Computed values

electron-impact ion-pair formation from gas-phase NiCl$_2$(C$_2$H$_4$) giving NiCl(C$_2$H$_4$)⁺ and Cl⁻ was studied in ωB97M-V//ωB97X-D3(BJ) (remark: not checked against measurements), where its 0 K thermochemical limit for the reaction equals 7.71 eV.
the fragmentation of an isolated BH(NH$_3$) molecule into BH⁻ and NH$_3$ upon electron attachment was studied in PBE0-D3(BJ)//ωB97X-D3(BJ) (remark: not checked against measurements; a ground state's spin is unsure), where its 0 K thermochemical limit for the reaction equals 0.47 eV.
Within r2SCAN-D4//ωB97X-D3(BJ), the gas-phase DEA reaction GeF$_2$(OH)$_2$ + e⁻ → GeF(OH)$_2$⁻ + F (remark: not checked against measurements) is found to have a 0 K thermochemical limit for the reaction of 2.56 eV.
Within PBE0-D3(BJ)//ωB97X-D3(BJ), the gas-phase dissociative ionization e⁻ + AsF2Br → AsFBr⁺ + F + 2 e⁻ (remark: not checked against measurements) is found to have a 0 K thermochemical limit for the reaction of 13.27 eV.
the gas-phase dissociative electron attachment e⁻ + Ni(acac)2 → Ni(acac) + acac⁻ (acac: acetylacetonato) was studied in ωB97M-V//ωB97X-D3(BJ) (remark: not checked against measurements; a ground state's spin is unsure; spin-contaminated), where its 0 K thermochemical limit for the reaction equals 1.03 eV.
Within r2SCAN-D4//ωB97X-D3(BJ), the gas-phase electron-impact dissociative ionization TaF$_3$ + e⁻ → F⁺ + TaF$_2$ + 2e⁻ (remark: not checked against measurements; a ground state's spin is unsure) is found to have a 0 K thermochemical limit for the reaction of 24.00 eV.
the gas-phase DEA reaction C$_2$F$_3$Cl + e⁻ → C$_2$F$_3$⁻ + Cl (parent molecule: chlorotrifluoroethylene) was studied in r2SCAN-D4//ωB97X-D3(BJ) (remark: not checked against measurements), where its 0 K thermochemical limit for the reaction equals 1.95 eV.
the gas-phase dissociative electron attachment e⁻ + Ru(EtCp)Et → Ru(EtCp) + C2H5⁻ was studied in ωB97M-V//ωB97X-D3(BJ) (remark: not checked against measurements), where its 0 K thermochemical limit for the reaction equals 3.37 eV.
the gas-phase dissociative ionization e⁻ + InH2(OEt) → InH(OEt) + H⁺ + 2 e⁻ was studied in B2GP-PLYP-D3(BJ)//ωB97X-D3(BJ) (remark: not checked against measurements), where its 0 K thermochemical limit for the reaction equals 16.42 eV.
the gas-phase dissociative electron attachment e⁻ + AlMe(hfac) → Al(hfac)⁻ + CH3 (hfac: hexafluoroacetylacetonato) was studied in PBE0-D3(BJ)//ωB97X-D3(BJ) (remark: not checked against measurements), where its 0 K thermochemical limit for the reaction equals 0.73 eV.
the gas-phase dissociative ionization e⁻ + MoCp2H2 → MoCp2H + H⁺ + 2 e⁻ was studied in PBE0-D3(BJ)//ωB97X-D3(BJ) (remark: not checked against measurements), where its 0 K thermochemical limit for the reaction equals 16.34 eV.
electron-impact ion-pair formation from gas-phase CFBrI$_2$ giving CBrI$_2$⁺ and F⁻ was studied in CCSD(T)//ωB97X-D3(BJ) (remark: not checked against measurements), where its 0 K thermochemical limit for the reaction equals 8.47 eV.